| Compound | Case | Theory | Remark | Transition-state energy (relative to the separated reactants) [eV] | Activation barrier (from the adsorbed state) [eV] |
|---|---|---|---|---|---|
| amorphous SiO2 with 4.1×10¹⁴ OH/cm² | reaction O-[C3H9Si]* + Ru(EtCp)2 → O-Ru(EtCp)* + [C3H9Si]EtCp (Ru(EtCp)2 = bis(ethylcyclopentadienyl)ruthenium) at a full inhibitor layer of (dimethylamino)trimethylsilane (bound by SiMe3(NMe2) + H* → SiC3H9* + C2H7N; 2.8 per nm²), surface cell area 1.45 nm² | ωB97M-V//r²SCAN+rVV10 | not checked against measurements; from a constrained structure, not a true saddle; one patch of a glass that a learned potential made; the slab has a lower form | 4.21 | 4.99 |